Crystal & Symmetry & Method & Result \\
\hline
HfZr$_{5}$Rh$_{6}$ & C2/m, no. 12 & r²SCAN & N(E$_{F}$) with SOC 0.42 per eV per atom; atomization energy per atom with SOC 6.36 eV per atom \\
LaBi$_{2}$RuO$_{8}$ & Cmmm, no. 65 & r²SCAN & N(E$_{F}$) with SOC 0.27 per eV per atom \\
Y4InSn3 & Pmm2 & r²SCAN & N(E$_{F}$) with SOC 0.58 per eV per atom \\
Mg$_{2}$HfZn$_{3}$ & P4/mmm, no. 123 & r²SCAN & N(E$_{F}$) with SOC 0.35 per eV per atom; atomization energy per atom with SOC 2.45 eV per atom \\
Hf2Pt2CuZn & Ibam & r²SCAN & N(E$_{F}$) with SOC 0.43 per eV per atom; atomization energy per atom with SOC 5.43 eV per atom \\
MgZr$_{5}$Sb$_{3}$ & P6$_{3}$/mcm, no. 193 & r²SCAN & N(E$_{F}$) with SOC 0.48 per eV per atom \\
Ca$_{6}$BiO$_{8}$ & Fm$\bar{3}$m, no. 225 & r²SCAN & N(E$_{F}$) with SOC 0.21 per eV per atom \\
ordered ZrSb$_{0.5}$As$_{0.5}$ & R3m, no. 160 & r²SCAN & N(E$_{F}$) with SOC 0.10 per eV per atom \\
Cu$_{3}$SnF$_{8}$ & C222, no. 21 & r²SCAN+U & N(E$_{F}$) with SOC 0.33 per eV per atom \\
Ba$_{2}$Pt$_{6}$AlGe & C2/m, no. 12 & r²SCAN & N(E$_{F}$) with SOC 0.38 per eV per atom \\
YPdAgAu & F$\bar{4}$3m, no. 216 & r²SCAN & N(E$_{F}$) with SOC 0.38 per eV per atom \\
Dy$_{2}$Au$_{2}$Sn & P4$_{2}$/mnm, no. 136 & r²SCAN & N(E$_{F}$) with SOC 0.33 per eV per atom \\
MgPdBi & F$\bar{4}$3m, no. 216 & r²SCAN & N(E$_{F}$) with SOC 0.34 per eV per atom \\
Hf$_{2}$Te$_{3}$ & P$\bar{1}$, no. 2 & r²SCAN+rVV10 & N(E$_{F}$) with SOC 0.47 per eV per atom \\
PtCu & P$\bar{6}$m2, no. 187 & r²SCAN & N(E$_{F}$) with SOC 0.41 per eV per atom; atomization energy per atom with SOC 4.67 eV per atom \\
YTaRu$_{2}$ & P4/mmm, no. 123 & r²SCAN & N(E$_{F}$) with SOC 0.33 per eV per atom; atomization energy per atom with SOC 6.41 eV per atom \\